Simulation summary

a crystalline TiW/a-ZrO₂ gate stack, interfacial oxygen 7 nm⁻² was studied in DFT-r2SCAN (remark: a learned potential made the glass; this method failed its lab check), where its effective work function equals 4.010 eV.
a Ru₃Nb/a-Al₂O₃ gate stack was studied in DFT-r2SCAN (remark: a learned potential made the glass; this method failed a lab check: effective work function on HfO₂), where its effective work function equals 4.350 eV.